{"formula": "Nb3Mo2CrC2N4", "sg": "Cm", "xc": "PBEsol", "near-Fermi-level density of states (DOS, window half-width ≈ 0.4 eV) [states/eV per atom]": 0.363}